Simulation summary

crystal & functional & remark & log₁₀ of the forward rate constant kf (s⁻¹) at 200 °C & log₁₀ of the forward rate constant kf (s⁻¹) at 300 °C & log₁₀ of the forward rate constant kf (s⁻¹) at 400 °C & log10 of the site-normalized backward rate constant in s⁻¹ at unit coverages, 300 °C \\
\hline
the reaction CH3O* → HCHO* + H* on Ru(10-15) & harmonic transition-state theory on RPBE//rev-vdW-DF2 & - & 6.8 & 7.7 & 8.4 & 6.6 \\
CCCHCHCC(ads) → CHCHCC(ads) + C2(ads) on Mo(111) & harmonic transition-state theory on rev-vdW-DF2 & this method missed its lab check on barriers & 0.2 & 2.4 & 4.1 & 1.5 \\